First-principles data

Formula	Symmetry	Case	Theory	Remark	Result
InZr₄Sc	C2/m	Hf substitutional on Sc (Hf_Sc), site fraction 1/6	LDA	-	electronic density of states near the Fermi level (within about 0.4 eV) 1.205 states/eV per atom
TaZrHf₃S₆Se₄	Cm	-	MACE-MPA-0 (machine-learned potential)	doubtful: it includes the strain energy of another functional's geometry	formation energy -1.4 eV atom⁻¹
InMnGaF6	P312	-	PBEsol	-	electron effective mass m* 0.51 mₑ
AlMg₃Sr₄	P4/mmm	neutral Mg monovacancy (V_Mg) (8-fold site), 32-atom supercell	MS-B86bl	-	electronic density of states near the Fermi level (within about 0.4 eV) 0.755 states/eV per atom
GaMg₂SbN₄	Pmn2₁	Au substitutional on Mg (Au_Mg), site fraction 1/8	EV93	-	calculated maximum gap around the Fermi energy 0.657 eV; calculated energy separation between the highest filled and lowest empty states 0.269 eV
GaCu₂Mn(110)	Fm3̄m	film 6.2 angstroms in thickness	PBEsol+DMFT	-	largest lasting magnetic moment of any d shell in the paramagnetic regime 3.720 μ_B; highest instantaneous on-site magnetic moment of the d electrons 3.818 μ_B
Zn₃Cu₂Ag	P4/mmm	-	WC	-	softest optical mode frequency at q = 0 (negative if unstable) 92.27 cm⁻¹
Zn₆HfSc₂	P6/mmm	-	r2SCAN	-	lattice constant a 7.457 Å; c lattice constant 3.147 Å; crystal density 7.240 g cm⁻³; mean nearest-neighbor separation 2.634 Å; shortest nearest-neighbor distance 2.480 Å
AgNi₂Zr₂	P4/mbm	-	EAM (force field)	-	elastic stiffness constant C44 82.92 GPa; Poisson's ratio (Voigt–Reuss–Hill average) 0.379; polycrystalline longitudinal sound velocity 4.710 km/s; speed of sound (shear waves, polycrystal) 2.077 km/s; θD from the mean sound velocity 273.6 K
Sn₅MgTe₆	C2/m	Ga substitutional on Sn (Ga_Sn) (site 2 of 3), site fraction 1/15	PET-MAD-S 1.6 (machine-learned potential)	-	energy of substitution 0.2 eV
calcium orthovanadate	C2/m	Te substitutional on Ca (Te_Ca) (site 2 of 2), site fraction 1/12	PBEsol	doubtful: two programs disagree under PBEsol	highest spin magnetic moment among all atomic sites 0.380 μ_B
MgZr2In	P4/mmm	Zn substituting for In, 1 in 8	PBEsol	-	energy of substitution 0.6 eV
TiMgLi₂O₄(100)	I4̄m2	film 10.1 angstroms in thickness	PBEsol	-	surface energy σ 0.8 J/m²
Al₅RhCa	P4/mmm	Zr substitutional on Ca (Zr_Ca), site fraction 1/4	PET-OMAD-S (machine-learned potential)	-	energy of substitution -1.3 eV
Sn₂HfMg(101̄0)	R3̄m	film 4.8 angstroms in thickness	PBEsol	-	E_vac − EF 4.2 eV
Zn₄Mg₈Sr	I4/mmm	-	vdW-DF2	-	electronic density of states near the Fermi level (within about 0.4 eV) 0.409 states/eV per atom
Al₅Ni₂CoRu₂(110)	P4/mmm	film 4.2 angstroms in thickness	r2SCAN	doubtful	electronic density of states near the Fermi level (within about 0.2 eV) 0.665 states/eV per atom
Sn₄YLa₃	Cm	-	r2SCAN+SOC	-	formation energy -0.9 eV atom⁻¹
Al₂GaPdIr₂Ta₃	Amm2	-	PBEsol	-	cell volume per atom 15 Å3/atom
CoMoTa₂(110)	P4/mmm	film 4.5 angstroms in thickness	SG4	doubtful: it includes the strain energy of another functional's geometry	surface energy σ 2.7 J/m²
AuCaAs(112̄0)	P6̄m2	film 6.5 angstroms in thickness	HSE06	doubtful: the k-mesh, or the interpolation on it, may be too coarse	electronic density of states near the Fermi level (within about 0.2 eV) 0.155 states/eV per atom
HfTi3Ga2	Pmc21	(010) surface, 8.3 Å film	MS-B86bl	-	electronic density of states near the Fermi level (within about 0.2 eV) 1.516 states/eV per atom
KCNSe	P2₁/c	Na substitutional on K (Na_K), site fraction 1/8	B1WC	-	calculated maximum gap around the Fermi energy 4.751 eV; calculated energy separation between the highest filled and lowest empty states 4.751 eV
Al₃InP₄	R3m	Tl substitutional on In (Tl_In), site fraction 1/4	PBEsol	-	energy of substitution 1.0 eV